Simulation summary

Crystal, Space group, Functional, Volume [Å^3/atom]
Tl₆HgCs₆Ge₆, "R-3, no. 148", DFT-PBEsol, 38.1